First-principles data

formula, symmetry, method, formation energy [eV/atom]
Nb₄MnFe₅Al₂, "Amm2, #38", PET-OMat-S (machine-learned potential), -0.3